Simulation summary

Compound  Space group  Case  Method  Remark  Isotropic hyperfine coupling A_iso of the ⁷³Ge nucleus [MHz]  ⁷³Ge dipolar hyperfine constant T (A∥ = a_iso + 2T) [MHz]
zinc-blende Si0.5Ge0.5  -  (P_Si + H_i) complex, an ordered alloy, charge +1, spin 1/2, about C3v symmetry, nucleus: Ge with 4 Si at 2.39 to 2.40 Å, 3.62 Å from the atom with the most spin, mean of 3 alike  PBEsol on HSE06 geometries  this charge is never the stable one; the isotropic part lacks core polarization  -8.65  -1.03
rutile GeO2  P42/mnm  (F_O + V_Ge) complex, charge -2, spin 1/2, about Cs symmetry, nucleus: Ge with 6 O at 1.75 to 1.98 Å, 4.32 Å from the atom with the most spin  DD-PBE0 on HSE06 geometries  the isotropic part lacks core polarization  1.25  0.01
diamond-cubic Ge  -  V_Ge center, at the measured lattice, charge -2, spin 1, about C3v symmetry, nucleus: Ge with 4 Ge at 2.45 to 2.47 Å, 4.27 Å from the atom with the most spin, mean of 6 alike  PBEsol on HSE06 geometries  the ground state is unsure; probably depends on the cell's size; sensitive to the k-mesh; the isotropic part lacks core polarization  -2.86  -0.89